Calculated properties

| Compound | Space group | Method | Result |
|---|---|---|---|
| HfCo2Si2 | P4/nmm | r²SCAN | r.m.s. velocity on the Fermi surface 3.88 10⁵ m/s; plasma frequency along the a axis 4.13 eV; Drude plasma frequency for E ∥ b 4.13 eV; plasma frequency ωp along c 2.65 eV |
| WCoSi | Ama2 | r²SCAN | r.m.s. velocity on the Fermi surface 2.98 10⁵ m/s; plasma frequency along the a axis 2.57 eV; Drude plasma frequency for E ∥ b 1.90 eV; plasma frequency ωp along c 1.50 eV |
| Fe3CoAl4 | P4/mmm | r²SCAN | r.m.s. velocity on the Fermi surface 3.96 10⁵ m/s; plasma frequency along the a axis 2.79 eV; Drude plasma frequency for E ∥ b 2.79 eV; plasma frequency ωp along c 2.65 eV |
| HfNi3 | I4/mmm | r²SCAN | r.m.s. velocity on the Fermi surface 4.11 10⁵ m/s; plasma frequency along the a axis 3.42 eV; Drude plasma frequency for E ∥ b 3.42 eV; plasma frequency ωp along c 1.75 eV |
| Ta2Co3Si | P6_3/mmc | r²SCAN | r.m.s. velocity on the Fermi surface 2.09 10⁵ m/s; plasma frequency along the a axis 2.84 eV; Drude plasma frequency for E ∥ b 2.84 eV; plasma frequency ωp along c 3.07 eV |
| Hf2NiAl3 | R-3m | r²SCAN | r.m.s. velocity on the Fermi surface 3.33 10⁵ m/s; plasma frequency along the a axis 2.56 eV; Drude plasma frequency for E ∥ b 2.56 eV; plasma frequency ωp along c 1.77 eV |
| CsCl-type ScAl | - | r²SCAN | r.m.s. velocity on the Fermi surface 5.25 10⁵ m/s; plasma frequency along the a axis 3.67 eV; Drude plasma frequency for E ∥ b 3.67 eV; plasma frequency ωp along c 3.67 eV |
| W2OsRh3 | Pmn21 | r²SCAN | r.m.s. velocity on the Fermi surface 4.10 10⁵ m/s |
| Heusler Co2TaGa | - | r²SCAN | r.m.s. velocity on the Fermi surface 5.37 10⁵ m/s; plasma frequency along the a axis 3.27 eV; Drude plasma frequency for E ∥ b 3.27 eV; plasma frequency ωp along c 3.27 eV |
| Ni25Si9 | P-3 | r²SCAN | r.m.s. velocity on the Fermi surface 1.99 10⁵ m/s; plasma frequency along the a axis 2.47 eV; Drude plasma frequency for E ∥ b 2.47 eV; plasma frequency ωp along c 2.00 eV |
| Ti3W2NiCu3 | I4mm | r²SCAN | r.m.s. velocity on the Fermi surface 3.57 10⁵ m/s |
| ordered Ta1.5Nb0.5Ni | Fd-3m | r²SCAN | r.m.s. velocity on the Fermi surface 1.54 10⁵ m/s; plasma frequency along the a axis 2.25 eV; Drude plasma frequency for E ∥ b 2.25 eV; plasma frequency ωp along c 2.25 eV |
| TiTaAl2 | P4/mmm | r²SCAN | r.m.s. velocity on the Fermi surface 6.03 10⁵ m/s; plasma frequency along the a axis 5.53 eV; Drude plasma frequency for E ∥ b 5.53 eV; plasma frequency ωp along c 5.72 eV |
| Mn3Ir5 | Cmmm | r²SCAN | r.m.s. velocity on the Fermi surface 3.92 10⁵ m/s; plasma frequency along the a axis 4.30 eV; Drude plasma frequency for E ∥ b 4.77 eV; plasma frequency ωp along c 4.97 eV |
| LuCo2Si2 | I4/mmm | r²SCAN | r.m.s. velocity on the Fermi surface 5.02 10⁵ m/s; plasma frequency along the a axis 3.58 eV; Drude plasma frequency for E ∥ b 3.58 eV; plasma frequency ωp along c 5.17 eV |
| Co2TaAl | P4/mmm | r²SCAN | r.m.s. velocity on the Fermi surface 4.72 10⁵ m/s; plasma frequency along the a axis 3.63 eV; Drude plasma frequency for E ∥ b 3.63 eV; plasma frequency ωp along c 4.32 eV |
| Hf2OsAl3 | P6_3/mmc | r²SCAN | r.m.s. velocity on the Fermi surface 3.08 10⁵ m/s; plasma frequency along the a axis 2.18 eV; Drude plasma frequency for E ∥ b 2.18 eV; plasma frequency ωp along c 4.25 eV |
| Ta2FeAl3 | P63/mmc | r²SCAN | r.m.s. velocity on the Fermi surface 3.33 10⁵ m/s; plasma frequency along the a axis 2.57 eV; Drude plasma frequency for E ∥ b 2.57 eV; plasma frequency ωp along c 2.67 eV |
| ScVRu2 | Fm-3m | r²SCAN | r.m.s. velocity on the Fermi surface 5.51 10⁵ m/s; plasma frequency along the a axis 3.17 eV; Drude plasma frequency for E ∥ b 3.17 eV; plasma frequency ωp along c 3.17 eV |
| NiRu4Al5 | P4/m | r²SCAN | r.m.s. velocity on the Fermi surface 4.39 10⁵ m/s; plasma frequency along the a axis 4.80 eV; Drude plasma frequency for E ∥ b 4.80 eV; plasma frequency ωp along c 5.69 eV |
| ScNiAl | Cmcm | r²SCAN | r.m.s. velocity on the Fermi surface 3.78 10⁵ m/s |
| AcAl4 | I4/mmm | r²SCAN | r.m.s. velocity on the Fermi surface 7.28 10⁵ m/s; plasma frequency along the a axis 5.10 eV; Drude plasma frequency for E ∥ b 5.10 eV; plasma frequency ωp along c 4.29 eV |
| CoIrAl2 | Fm-3m | r²SCAN | r.m.s. velocity on the Fermi surface 6.43 10⁵ m/s; plasma frequency along the a axis 4.42 eV; Drude plasma frequency for E ∥ b 4.42 eV; plasma frequency ωp along c 4.42 eV |
| LuNi | Pm-3m | r²SCAN | r.m.s. velocity on the Fermi surface 6.96 10⁵ m/s; plasma frequency along the a axis 6.64 eV; Drude plasma frequency for E ∥ b 6.64 eV; plasma frequency ωp along c 6.64 eV |
| MoAlSi | Fdd2 | r²SCAN | r.m.s. velocity on the Fermi surface 2.89 10⁵ m/s; plasma frequency along the a axis 2.45 eV; Drude plasma frequency for E ∥ b 1.67 eV; plasma frequency ωp along c 2.32 eV |
| GdRu2Si | Cmcm | r²SCAN | r.m.s. velocity on the Fermi surface 3.56 10⁵ m/s; plasma frequency along the a axis 2.19 eV; Drude plasma frequency for E ∥ b 3.38 eV; plasma frequency ωp along c 3.14 eV |
| Co7Al3 | C2/m | r²SCAN | r.m.s. velocity on the Fermi surface 5.06 10⁵ m/s; plasma frequency along the a axis 5.22 eV; Drude plasma frequency for E ∥ b 5.92 eV; plasma frequency ωp along c 5.12 eV |
| B2 LuIr | Pm-3m | r²SCAN | r.m.s. velocity on the Fermi surface 5.65 10⁵ m/s; plasma frequency along the a axis 3.94 eV; Drude plasma frequency for E ∥ b 3.94 eV; plasma frequency ωp along c 3.94 eV |
| Zr2ReAl3 | P6_3/mmc | r²SCAN | r.m.s. velocity on the Fermi surface 2.82 10⁵ m/s; plasma frequency along the a axis 1.28 eV; Drude plasma frequency for E ∥ b 1.28 eV; plasma frequency ωp along c 2.62 eV |
| ThCo5 | P6/mmm | r²SCAN | r.m.s. velocity on the Fermi surface 2.70 10⁵ m/s; plasma frequency along the a axis 3.02 eV; Drude plasma frequency for E ∥ b 3.02 eV; plasma frequency ωp along c 3.81 eV |
| Ca3Co4Si4 | I-43m | r²SCAN | r.m.s. velocity on the Fermi surface 2.18 10⁵ m/s |